DFT results

The W_Hf–Sr_Hf complex in m-hafnium oxide (charge +1, spin 1/2, about C1 symmetry, nucleus: Hf with 7 O at 2.04 to 2.27 Å, 3.89 Å from the atom with the most spin) was studied in r²SCAN on HSE06 geometries (remark: this charge is never the stable one), where its spin density integrated over the atom's Voronoi cell equals 0.005 electrons.
Within r²SCAN, an O atom (neighbours Ga at 1.83 Å (which has 4 O), In at 2.12 Å (5 O), In at 2.17 Å (5 O); 2.51 Å from the defect) at an O vacancy holding one H (charge +1; as H on metal; the missing O was bonded to 2 In and 1 Ga; nearest metals Ga at 1.7 Å, In at 2.1 Å, In at 2.3 Å, Ga at 3.4 Å and Ga at 3.5 Å) in a-In-Ga-O (cation ratio In:Ga = 1:2) (remark: such values missed their lab check; a learned potential made the glass) is found to have a ¹⁷O quadrupolar coupling constant C_Q of 6.34 MHz and a quadrupole asymmetry parameter η of 0.19.
The band of the bend of OH bonded to Si (mixed with the Si-O stretch of OH bonded to Si; one mode per cell) at the reacting site after the step O-HfCl3* + H2S → O-HfCl2(SH)* + HCl (earlier: HfCl4 binds at O-H and loses Cl as HCl) on OH-terminated α-cristobalite SiO₂(101) with 4.9 single Si-OH groups per nm² (1.6 nm² cell) was studied in GGA-PBEsol (remark: such values missed their lab check in r2SCAN+rVV10; the product may have lower forms), where its harm. freq. equals 1016 cm-1.
Within r²SCAN+rVV10, a surface O atom (bonded to 4 La; 0.7 Å below the adsorbate-free surface's top heavy atom) beside intact adsorbed aniline on bare hexagonal La2O3(0001) (coverage 0.83 per nm²) is found to have a shortest O–La bond length of 2.35 Å and a length of the longest oxygen–lanthanum bond of 2.80 Å.
Within rev-vdW-DF2, the dissociation of adsorbed H₂O₂ into adsorbed OOH and H on the Rh(111) surface precovered with 1.9 MeCp ligands per nm² (1.57 nm² cell) (remark: this method missed its lab check on clean surfaces' barriers; the clean surface's value is doubtful; the clean surface's cell may differ in width) is found to have a change in transition-state energy from the clean surface, with both energies relative to the gas of -0.03 eV.
Within RPBE, grain-boundary diffusion of Mo along the (112̄3)[11̄00] symmetric tilt boundary of hcp Ru (remark: the same calculation in r2SCAN missed its lab check; may depend on the cell's width) is found to have a diffusion barrier of the Mo interstitial or interstitialcy along [112̄2̄] of 1.38 eV.
the second activated complex in the rupture of the Si–N bond of Si(OH)₃–NH₂ (a cluster mimicking silicon nitride) by OH⁻ in aqueous medium (6 further explicit waters, etchant at 1 mol/L, associative path; at this point: Si-N breaks) was studied in B3LYP-D4/C-PCM, where its Si–N distance to the leaving group equals 2.498 Å and its magnitude of the unstable-mode frequency equals 127 cm-1.
an isolated Au adatom on single-layer MoTe₂ (unreacted with the surface) was studied in rev-vdW-DF2 (remark: the same calculation in r2SCAN+rVV10 missed its lab check), where its adatom adsorption energy vs. free atom, sign chosen so that positive means bound equals 1.27 eV.
Eu-doped antipolar orthorhombic Pbca HfO₂ with 6.25% Eu on the cation sites and 1.56% charge-compensating O vacancies on the O sites (stress-free, one quasi-random Hf30Eu2O63 cell) was studied in LDA (remark: not checked against measurements; 4f levels left out), where its computed Eg (counting any defect levels) equals 3.94 eV.
Within HSE06 on r²SCAN geometries, an O atom (bonded to 2 In and 2 Zn; 3.30 Å from the defect) at an O vacancy holding one H (charge +1; as H on metal; the missing O was bonded to 2 In and 2 Zn; nearest metals Zn at 1.9 Å, In at 2.2 Å, In at 2.3 Å, Zn at 2.7 Å and In at 3.8 Å) in a-In-Zn-O (cation ratio In:Zn = 5:1) (remark: such values missed their lab check; a learned potential made the glass) is found to have a ¹⁷O quadrupolar coupling constant C_Q of 1.37 MHz.
An O atom (bonded to 2 Ga and 2 Zn; to 2 Ga and 1 Zn without the defect; 3.09 Å from the defect) at interstitial H (charge -1; as a hydroxyl; nearest metals Ga at 2.3 Å, Zn at 2.6 Å, Zn at 2.7 Å, Ga at 2.7 Å and Ga at 3.4 Å) in a-Ga-Zn-O (cation ratio Ga:Zn = 1:5) was studied in r²SCAN (remark: not checked against measurements; a learned potential made the glass; metals trap two of the electrons, and in HSE06 such forms are almost never as stable as charge +1; without the cell's charged background, about 0.2 eV higher per unit of positive charge; with the core hole its sign may differ), where its O 1s XPS binding energy shift (initial-state approximation) referenced to the mean of all O sites in the defect-free film equals 0.58 eV and its initial-state O 1s core-level binding energy shift relative to the same atom in the defect-free structure equals -0.05 eV.
The V_O–Ga_Hf complex in HZO (Pc, monoclinic) (polar orthorhombic phase, Hf and Zr in alternate (001) planes, charge 0, spin 1/2, on the O site with 2 Hf and 1 Zr at a mean 2.11 Å, about C1 symmetry, nucleus: Ga with 5 O at 1.99 to 2.27 Å, part of the defect and with the most spin) was studied in HSE (remark: this charge is never the stable one), where its ⁶⁹Ga quadrupole coupling constant equals 13.8 MHz, its η equals 0.75, its spin density integrated over the atom's Voronoi cell equals 0.429 electrons, its atomic s spin population ρs (PAW sphere) equals 0.168 electrons, its spin-up minus spin-down p occupation in the atom's PAW sphere equals 0.076 electrons and its Nd↑ − Nd↓ in the atom's PAW sphere equals 0.008 electrons.